Computed values

When Co2NiGe (I4/mmm, no. 139) is calculated with r²SCAN, the EFG tensor eigenvalue Vzz for Co is 2.99 ×10²¹ V/m², the asymmetry parameter of the electric field gradient at Co is 0.00, the magnitude of CQ(Co) is 30.4 MHz, the maximum cobalt nuclear quadrupole resonance (NQR) frequency is 6.50 MHz, the EFG tensor eigenvalue Vzz for Ni is -1.32 ×10²¹ V/m² and the asymmetry parameter of the electric field gradient at Ni is 0.00. We ran r²SCAN on Al4TiO8 (C2/m, no. 12) and found that its elastic stiffness constant C11 is 241 GPa, its elastic stiffness constant C12 is 135 GPa, its elastic stiffness constant C13 is 120 GPa, its elastic stiffness constant C22 is 436 GPa, its elastic stiffness constant C23 is 91.5 GPa and its elastic stiffness constant C33 is 372 GPa. We ran r2SCAN+rVV10 on RbPdAsS4 (I4/mcm, no. 140) and found that its ΔE_hull is 29 meV per atom, its E_coh is 3.52 eV per atom and its ρ_calc is 3.23 g/cm³. We ran HSE06 on LiTlMoF6 (C2, no. 5) and found that its magnitude of the largest Mo magnetic moment within atomic spheres is 1.09 Bohr magnetons. When TiTa5Ir2 (P-4m2, no. 115) is calculated with r²SCAN, the Ti 3d projected DOS at the Fermi level (states/eV per Ti atom) is 0.64, the Ta 5d projected DOS at the Fermi level (states/eV per Ta atom) is 0.45 and the Ir 5d projected DOS at the Fermi level (states/eV per Ir atom) is 0.30. We ran r²SCAN on Li2TaNbRu2Si2 (P-4m2, no. 115) and found that its m* of holes parallel to the (001) plane is 0.66 m_0 and its effective mass of holes in the c direction is 0.63 m_0. When KLiO (Cmce, no. 64) is calculated with r²SCAN, the magnitude of CQ(Li) is 0.610 MHz, the maximum lithium nuclear quadrupole resonance (NQR) frequency is 0.309 MHz, the EFG tensor eigenvalue Vzz for O is 4.02 ×10²¹ V/m², the asymmetry parameter of the electric field gradient at O is 0.20, the magnitude of CQ(O) is 2.49 MHz and the maximum oxygen nuclear quadrupole resonance (NQR) frequency is 0.741 MHz. When Sr2NpMoO6 (P2_1/c, no. 14) is calculated with r2SCAN+U, the electron density-of-states effective mass is 13 m_0, the Nc at room temperature is 1.2e+21 cm⁻³, the energy separation to the next conduction band of the same spin is 0.00 eV, the opposite-spin CB edge relative to the overall CB minimum is 0.47 eV, the hole effective mass mp* is 3.7 m_0 and the hole density-of-states effective mass is 2.1 m_0.